Simulation summary

Calculations on tetragonal MnFe₆Co (P4/mmm, No. 123) (uniaxially strained by +0.75% along [001]) with MEAM (force field) yield an energy relative to the unstrained cell of 0.272 meV/atom and a uniaxial stress, positive in tension of 0.971 GPa.